Simulation summary

Q: What does MACE-MPA-0 (machine-learned potential) give for Cu5Ni2Ru (C2/m, monoclinic)?
A: The bulk modulus is 159 GPa.

Q: What does PET-OMat-S (machine-learned potential) give for NiMnSrSi2 (C2, monoclinic)?
A: The bulk modulus is 56 GPa.

Task: estimate the DFT-r2SCAN result for GaCo4Pt4 (I4/mmm, tetragonal).
Answer: bulk modulus 208 GPa

Task: estimate the EAM (force field) result for Ni4Pt3Fe (Immm, orthorhombic).
Answer: bulk modulus 202 GPa